First-principles data

crystal  system  functional  remark  result
Al at the Σ5 (210)[001] symmetric tilt grain boundary of Cu (fcc)  taking the place of copper atoms, 7.0 solute atoms per square nanometre  LAK + Landauer transport  the same calculation in r2SCAN missed its lab check on pure metals' clean boundaries; may not be converged  increase in resistance-area product over the clean boundary 0.080 fΩ m²; RA 0.225 fΩ m²; mean electron reflection probability 20.6 %; Landauer conductance per unit area 0.9163 ×10¹⁵ S/m²
third transition state in the aqueous cleavage of the Si-Si bond of Si(OSiH3)(SiH3)2-SiH3 (a cluster model of silicon under its native oxide) by water  3 further explicit waters, in pure water, associative path; at this point: 3 H transfers  ωB97M-V/SMD//B3LYP-D4  -  IAO net charge q(Si) of the central atom 1.02 e; IAO charge on the leaving Si -0.07 e
amorphous SiO2 with 4.1 OH per nm²  reaction O-H* + MoOCl4 → O-MoOCl3* + HCl at a full inhibitor layer of ethanol (bound by EtOH + OH* → C2H5O* + H2O; 3.4 per nm²), less one molecule per cell,, 1.45 nm² cell  HSE06-D3(BJ)//r²SCAN+rVV10  not checked against measurements; one patch of a glass that a learned potential made; the separated products may be too high; the slab has a lower form  reaction energy from the separated reactants to the separated products -0.12 eV
the reaction Ti(CH3CH(CH3)O)3* → Ti(CH3CH(CH3)O)2* + CH3CH(CH3)O* on N/Ti-terminated TiN(100)  -  harmonic transition-state theory on RPBE//rev-vdW-DF2  -  log10 k_fwd (s⁻¹) at 200 °C -8.8; log10 k_fwd (s⁻¹) at 300 °C -5.3; log10 k_fwd (s⁻¹) at 400 °C -2.8; log10 of the reverse rate constant in s⁻¹ at 300 °C, per site at unit coverages 2.4